When sodium lead chloride (Na$_{2}$PbCl$_{6}$) (P312, trigonal) is calculated with r2SCAN+rVV10, the formation energy per atom is -1.45 eV/atom.

We ran r2SCAN+D4 on ThTeO$_{4}$ (Pca2$_{1}$, orthorhombic) and found that its atomic volume is 14.6 Å3/atom.

When BN: monolayer hexagonal BN with 3 Si added, structure 2e857d is calculated with r²SCAN, the E$_{rel}$ (start = 0) is -7.73 eV.

When thallium aluminum fluoride (Tl$_{2}$AlF$_{5}$) (P4/mmm, tetragonal) is calculated with HSE06, the calculated smallest direct gap is 5.06 eV.

We ran r²SCAN on Si: silicon with 1 N and 2 O added, and 2 Si removed, in charge state −1, structure e6bea4 and found that its E$_{rel}$ (start = 0) is -0.48 eV.

When GaSb, doped with 10^20.1 cm⁻³ Zn, grown at 700 °C with anion share 0.8 and 10^−1 bar of hydrogen, annealed at 400 °C is calculated with HSE (33% exact exchange) defect energies in mass action (remark: in holes, at the solubility limit), the log₁₀(doping limit/cm⁻³) is 20.53.

When KI (P63/mmc) is calculated with DD-RSH-CAM with spin-orbit coupling, the calculated DD-RSH-CAM direct–fundamental gap difference E$_{g}$,dir − E$_{g}$ is 0.00 eV.

When L12 Pt$_{3}$Pb (111) is calculated with PBE, the electron work function is 4.71 eV.